Simulation summary

formula; case; functional; remark; shortest bond distance from the H atom, to a neighbouring Si, charge state 0 [Å]; highest Hirshfeld atomic spin density, on Si, q = 0 [μB]
interstitial hydrogen near the interface between SiO2 and Si(111); 9.0 Å into the Si from interface 2, bonded to 2 Si at charge +1, bonded to 1 Si at charge -1; HSE06; one site in one model; 1.615; 0.21